Simulation summary

According to r²SCAN, MgZn2CdO4 in Pmmm has a calculated electronic band gap of 1.28 eV.

According to LDA, a substitutional Cl impurity at the S site (Cl_S) in 2H-tantalum disulphide (1 of 16 replaced) (remark: doubtful: the cells may differ in a second way, such as a distortion that only some of them made, so their differences needn't come from the stated change) has a near-Fermi-level density of states (DOS, window half-width ≈ 0.4 eV) of 0.518 states/eV per atom.

According to vdW-DF-cx, tetragonal CaNi2Cu4 in I4/mmm, No. 139 has a near-Fermi-level density of states (DOS, window half-width ≈ 0.2 eV) of 0.565 states/eV per atom.

According to PBEsol+SOC, the cubic Mn2FeAs(110) surface in F-43m, No. 216 (d_slab = 4.0 Å) has a near-Fermi-level density of states (DOS, window half-width ≈ 0.2 eV) of 0.911 states/eV per atom, a maximum atom-resolved spin moment of 3.679 μ_B and a magnitude of the largest atomic orbital magnetic moment of 0.037 μ_B.

At the r²SCAN level, the monoclinic Rb5H3Cl2(100) surface in C2/m, No. 12 (d_slab = 18.7 Å) shows an ionization potential of 2.81 eV.

According to r²SCAN, monoclinic indium orthotantalate has a calculated largest energy gap near the Fermi level of 4.257 eV and a calculated ε(lowest unoccupied) − ε(highest occupied) of 4.257 eV.

According to r²SCAN, a substitutional Br impurity at the O site (Br_O) (site 3 of 3) in double perovskite MgLa2TiO6 (1 of 24 replaced) has a cell parameter a of 5.642 angstrom, a unit-cell parameter b of 5.743 angstrom, a unit-cell parameter c of 9.719 angstrom, a doped-site bond distance d_avg, averaged over the 2 nearest neighbours of 2.410 angstrom and a change in cell volume per atom of 4.911 %.

According to HSE, monoclinic RbH4VO2F4 in C2/c, No. 15 has a calculated ε(lowest unoccupied) − ε(highest occupied) of 3.735 eV and a maximum atom-resolved spin moment of 1.637 μ_B.

According to r²SCAN, a neutral La-on-Au antisite in Ca3LaAu4 in Im-3m (32-atom cell, from the pure elements) has a defect formation energy of 2.57 eV.

At the HSE06+D3(BJ) level, a neutral Se-on-Ga antisite (site 6 of 7) in Ga7AlSe8 in P3m1 (48-atom cell) shows a calculated largest energy gap near the Fermi level of 0.834 eV, a calculated ε(lowest unoccupied) − ε(highest occupied) of 0.468 eV, a total magnetic moment per cell of 1 μ_B and a maximum atom-resolved spin moment of 0.368 μ_B.

At the PET-OMat-S (machine-learned potential) level, a neutral Zn-on-Cd antisite (Zn_Cd) (site 2 of 4) in trigonal ordered Mg0.125Cd0.5Zn0.375O in P3m1, No. 156 (48-atom supercell, referenced to the pure elements) shows a defect formation energy of -0.98 eV.

At the PET-MAD-S 1.6 (machine-learned potential) level, rhombohedral Sr2SbBr in R-3m, No. 166 shows a cell volume per atom of 36.8 Å³/atom.